S on O's site next to interstitial Cu in monoclinic HfO2 (space group P21/c) was studied in DFT-HSE06 (remark: a level of S_O–Cu_i may be missing), where its metastable (+/0) donor level above the valence band equals 4.97 eV, its metastable (+/0) donor level below the conduction band equals 0.71 eV, its metastable (0/−) acceptor level above the valence band equals 4.54 eV and its metastable (0/−) acceptor level below the conduction band equals 1.14 eV.